First-principles data

- hexagonal diamond Si (P6₃/mmc): DFT (PBEsol) calculated lowest direct band-gap energy E_dir 0.967 eV [expt.: Si (Fd-3m): smallest direct gap 3.4 eV (298 K, at Γ)]
- pyrite-type RuS2 (Pa-3), -1.5% biaxial strain in the (001) plane: DFT (r2SCAN) calculated lowest direct band-gap energy E_dir 1.173 eV [expt.: unstrained RuS2 (Pa-3): smallest direct gap 1.85 eV]
- Cs2SiF6 (Fm-3m), -2% uniaxial strain along [111]: r²SCAN+D3(BJ) calculated lowest direct band-gap energy E_dir 8.226 eV
- KLaMg₂O₄ (P4/mmm): HSE06@PBE calculated lowest direct band-gap energy E_dir 2.745 eV